| Crystal | Symmetry | Case | Functional | Result |
|---|---|---|---|---|
| dysprosium sesquioxide | Ia-3 | hydrogen at the oxygen position | r²SCAN | number of singly occupied orbitals in the +1 charge state 0.0; number of singly occupied orbitals in the 0 charge state 1; number of singly occupied orbitals in the -1 charge state 0.0 |
| subsurface interstitial C under the Ru(10-10) surface | - | 1.4 C atoms/nm², most stable site up to 2.15 Å deep | rev-vdW-DF2 | smallest of the three carbon vibration frequencies in the rigid-lattice approximation 362 cm-1; second lowest of the three C normal-mode frequencies in a rigid host 460 cm-1; highest of the three C normal-mode frequencies in a rigid host 725 cm-1 |